DFT results

Formula, System, Functional, Remark, Result
"thermal ALD of CoSi on Co/Si-terminated CoSi(100) using CoCl2, SiH4 and H2 in sequence", "doses: 10 Pa for 2 s then 100 Pa for 10 s then 100 Pa for 10 s, with 5 s purges", a mean-field microkinetic model on RPBE//rev-vdW-DF2 (worse than guessing on published processes), "this model missed its lab check; growth from the precursor alone may be false; some by-products' volatility is assumed; self-limited growth, off the film's composition; the amount may depend on the film's assumed reach", net Co atom uptake per ALD cycle at 100 °C 12 atoms/nm²; net Si atom uptake per ALD cycle at 100 °C 24 atoms/nm²; net Co atom uptake per ALD cycle at 200 °C 19 atoms/nm²; net Si atom uptake per ALD cycle at 200 °C 37 atoms/nm²; net Co atom uptake per ALD cycle at 300 °C 26 atoms/nm²; net Si atom uptake per ALD cycle at 300 °C 52 atoms/nm²
"thermal ALD of CoSi2 on Si-terminated CoSi2(111) from Co(CH2CHCH2)(CO)3, then Si2H6", "doses: 10 Pa for 2 s then 100 Pa for 10 s, with 5 s purges", a mean-field microkinetic model on optB88-vdW//rev-vdW-DF2 (worse than guessing on published processes), "this model missed its lab check; growth from the precursor alone may be false; the model has no sink for the precursor's carbon, so any that stays limits growth; no growth of CoSi2, with solid C favoured; that may be false, as this functional puts deposition too far uphill; not yet steady", net Co atom uptake per ALD cycle at 100 °C 0.065 atoms/nm²; net Si atom uptake per ALD cycle at 100 °C 0.13 atoms/nm²